| Compound | System | Method | Remark | Initial-state ΔBE(Ga 1s) vs. the Ga mean in the defect-free film [eV] | Change in the atom's initial-state Ga 1s binding energy on introducing the defect [eV] |
|---|---|---|---|---|---|
| low-density amorphous InGaZnO₄ (5.53 g/cm³) | Ga atom (neighbours O at 1.84, 1.84, 1.84 and 1.85 Å; nearest metal Zn at 2.98 Å; 3.2 Å from the defect) at interstitial H (charge +1; as a hydroxyl; nearest metals In at 2.7 Å, In at 2.8 Å, In at 3.0 Å, Ga at 3.2 Å and Ga at 3.3 Å) | r²SCAN | not checked against measurements; a learned potential made the glass; includes a lasting rearrangement of the glass; without the cell's charged background, about 0.2 eV higher per unit of positive charge; with the core hole its sign may differ | 0.05 | 0.52 |
| amorphous multicomponent oxide with In, Ga and Zn cations in a mole ratio of 1:4:1 | Ga atom (bonded to 5 O; 3.75 Å from the defect) at interstitial H (charge +1; as a hydroxyl; nearest metals Ga at 2.3 Å, Zn at 2.3 Å, Ga at 2.4 Å, Ga at 2.5 Å and In at 2.8 Å) | r²SCAN | not checked against measurements; a learned potential made the glass; without the cell's charged background, about 0.2 eV higher per unit of positive charge; with the core hole its sign may differ | -0.34 | 0.11 |
| amorphous multicomponent oxide with In, Ga and Zn cations in a mole ratio of 2:3:1 | Ga atom (neighbours O at 1.83, 1.90, 1.91 and 1.94 Å; H at 1.74 Å; nearest metal In at 3.08 Å; 1.74 Å from the defect) at an O vacancy holding one H (charge +1; as H on metal; the missing O was bonded to 2 In and 2 Ga; nearest metals In at 2.1 Å, Ga at 2.2 Å, Ga at 2.4 Å, In at 2.5 Å and Zn at 2.9 Å) | r²SCAN | not checked against measurements; a learned potential made the glass; without the cell's charged background, about 0.2 eV higher per unit of positive charge; with the core hole its sign may differ | -0.01 | 0.18 |
| amorphous indium gallium oxide with an atomic In:Ga ratio of 2:1 | Ga atom (bonded to 5 O; 2.50 Å from the defect) at two interstitial H from a split H2 (charge 0; as one H on metal and a hydroxyl; the metals nearest to either H are In at 1.7 Å, Ga at 2.5 Å, In at 2.7 Å, In at 2.8 Å and In at 3.0 Å) | r²SCAN | not checked against measurements; a learned potential made the glass; with the core hole its sign may differ | -0.15 | 0.27 |
| amorphous indium gallium oxide with an atomic In:Ga ratio of 1:2 | Ga atom (bonded to 5 O; 3.84 Å from the defect) at an O vacancy (charge 0; the missing O was bonded to 3 Ga; nearest metals Ga at 1.6 Å, Ga at 2.0 Å, Ga at 2.1 Å, In at 3.3 Å and Ga at 3.4 Å) | r²SCAN | not checked against measurements; a learned potential made the glass; includes a lasting rearrangement of the glass; with the core hole its sign may differ | -0.15 | 0.07 |
| amorphous gallium zinc oxide with an atomic Ga:Zn ratio of 5:1 | Ga atom (bonded to 4 O; 3.88 Å from the defect) at an O vacancy with one H 4.0 Å away (charge +1; as H on metal; the missing O was bonded to 3 Ga; the metals nearest to the vacant site are Ga at 1.7 Å, Ga at 2.1 Å, Ga at 2.4 Å, Ga at 3.0 Å and Ga at 3.4 Å) | r²SCAN | not checked against measurements; a learned potential made the glass; includes a lasting rearrangement of the glass; without the cell's charged background, about 0.2 eV higher per unit of positive charge; with the core hole its sign may differ | -0.16 | -0.14 |
| amorphous gallium zinc oxide with an atomic Ga:Zn ratio of 1:1 | Ga atom (bonded to 4 O; 3.14 Å from the defect) at an O vacancy with one H 2.5 Å away (charge -1; as H on metal; the missing O was bonded to 1 Ga and 2 Zn; the metals nearest to the vacant site are Ga at 1.6 Å, Zn at 1.7 Å, Zn at 2.2 Å, Ga at 2.9 Å and Ga at 3.3 Å) | r²SCAN | not checked against measurements; a learned potential made the glass; metals trap two of the electrons; without the cell's charged background, about 0.2 eV higher per unit of positive charge; with the core hole its sign may differ | -0.18 | -0.11 |
| amorphous Ga2O3 | Ga atom (bonded to 4 O; 2.49 Å from the defect) at interstitial H (charge -1; as H on metal; nearest metals Ga at 1.6 Å, Ga at 2.5 Å, Ga at 3.0 Å, Ga at 3.2 Å and Ga at 3.3 Å) | r²SCAN | not checked against measurements; a learned potential made the glass; usually not the lowest form at this charge; includes a lasting rearrangement of the glass; without the cell's charged background, about 0.2 eV higher per unit of positive charge; with the core hole its sign may differ | -0.13 | 0.01 |
| amorphous In-Ga-Zn oxide (In:Ga:Zn = 1:2:1) | Ga atom (bonded to 5 O; 3.81 Å from the defect) at interstitial H (charge -1; as a hydroxyl; nearest metals Ga at 2.5 Å, In at 2.7 Å, In at 3.0 Å, Ga at 3.1 Å and Zn at 3.1 Å) | r²SCAN | not checked against measurements; a learned potential made the glass; it may ionize in a larger cell; metals trap two of the electrons, and in HSE06 such forms are almost never as stable as charge +1; without the cell's charged background, about 0.2 eV higher per unit of positive charge; with the core hole its sign may differ | -0.26 | 0.12 |
| amorphous Ga-Zn oxide (Ga:Zn = 2:1) | Ga atom (bonded to 4 O; 3.37 Å from the defect) at an O vacancy holding one H (charge +1; as H on metal; the missing O was bonded to 2 Ga and 1 Zn; nearest metals Zn at 1.9 Å, Ga at 2.0 Å, Ga at 2.5 Å, Ga at 3.1 Å and Ga at 3.2 Å) | r²SCAN | not checked against measurements; a learned potential made the glass; without the cell's charged background, about 0.2 eV higher per unit of positive charge; with the core hole its sign may differ | 0.06 | 0.02 |
| amorphous multicomponent oxide with In, Ga and Zn cations in a mole ratio of 4:1:1 | Ga atom (bonded to 5 O; 2.47 Å from the defect) at an O vacancy holding two H (charge 0; as two H on metals; the missing O was bonded to 3 In and 1 Zn; nearest metals In at 2.2 Å, Zn at 2.2 Å, In at 2.3 Å, In at 2.5 Å and Ga at 3.2 Å) | r²SCAN | not checked against measurements; a learned potential made the glass; with the core hole its sign may differ | -0.28 | 0.00 |
| amorphous In-Ga oxide (In:Ga = 1:5) | Ga atom (bonded to 5 O; 3.66 Å from the defect) at an O vacancy holding one H (charge -1; as H on metal; the missing O was bonded to 1 In and 2 Ga; nearest metals Ga at 1.6 Å, Ga at 2.0 Å, In at 2.2 Å, Ga at 3.3 Å and Ga at 3.3 Å) | r²SCAN | not checked against measurements; a learned potential made the glass; metals trap two of the electrons, and in HSE06 such forms are almost never as stable as charge +1; without the cell's charged background, about 0.2 eV higher per unit of positive charge; with the core hole its sign may differ | -0.09 | 0.16 |
| amorphous multicomponent oxide with In, Ga and Zn cations in a mole ratio of 2:1:1 | Ga atom (bonded to 4 O; 2.52 Å from the defect) at an O vacancy holding one H (charge -1; as H on metal; the missing O was bonded to 3 In and 1 Zn; nearest metals In at 1.8 Å, In at 2.1 Å, Zn at 2.2 Å, In at 2.3 Å and Ga at 3.2 Å) | r²SCAN | not checked against measurements; a learned potential made the glass; it may ionize in a larger cell; metals trap two of the electrons, and in HSE06 such forms are almost never as stable as charge +1; without the cell's charged background, about 0.2 eV higher per unit of positive charge; with the core hole its sign may differ | 0.00 | 0.01 |
| amorphous multicomponent oxide with In, Ga and Zn cations in a mole ratio of 10:1:1 | Ga atom (bonded to 5 O; 3.02 Å from the defect) at an O vacancy (charge +2; the missing O was bonded to 2 In and 1 Zn; nearest metals Zn at 2.2 Å, In at 2.3 Å, In at 2.9 Å, Ga at 3.0 Å and In at 3.6 Å) | r²SCAN | not checked against measurements; a learned potential made the glass; without the cell's charged background, about 0.2 eV higher per unit of positive charge; with the core hole its sign may differ | -0.15 | -0.05 |
| amorphous indium gallium oxide with an atomic In:Ga ratio of 1:1 | Ga atom (bonded to 5 O; to 6 O without the defect; 3.30 Å from the defect) at interstitial H (charge +1; as a hydroxyl; nearest metals Ga at 2.3 Å, Ga at 2.5 Å, In at 2.7 Å, In at 2.8 Å and Ga at 3.3 Å) | r²SCAN | not checked against measurements; a learned potential made the glass; includes a lasting rearrangement of the glass; without the cell's charged background, about 0.2 eV higher per unit of positive charge; with the core hole its sign may differ | 0.17 | -0.21 |
| amorphous multicomponent oxide with In, Ga and Zn cations in a mole ratio of 2:1:2 | Ga atom (bonded to 4 O; 2.67 Å from the defect) at an O vacancy with one H 3.5 Å away (charge -1; as H on metal; the missing O was bonded to 2 In and 1 Zn; the metals nearest to the vacant site are In at 1.6 Å, Zn at 1.7 Å, Zn at 1.8 Å, In at 3.6 Å and Zn at 4.0 Å) | r²SCAN | not checked against measurements; a learned potential made the glass; metals trap two of the electrons, and in HSE06 such forms are almost never as stable as charge +1; without the cell's charged background, about 0.2 eV higher per unit of positive charge; with the core hole its sign may differ | 0.04 | -0.05 |